## CaLaCuSSe2 (space group Cmcm), Sc dopant on a Ca site, substituted fraction x = 1/6
vdW-DF2 results
calculated largest gap near E_F: 1.065 eV
calculated energy gap between occupied and unoccupied states: 0.000 eV

## CoPt3Cu3(11-20) surface (space group R3m), 5.3 Å thin film
LDA results
density of states within about 0.2 eV of the Fermi energy: 1.155 states/eV per atom
near-E_F spin polarization: -24.96 %
largest single-site spin moment (m_max): 1.792 μ_B

## ThAsS (space group P4/nmm), (100) surface, 9.9 Å film
PBEsol results
work function φ: 3.62 eV

## IrRhIn2(110) surface (space group Fm-3m), 6.8 Å thin film
PET-MAD-S 1.6 (machine-learned potential) results
surface energy σ: 1.35 J/m^2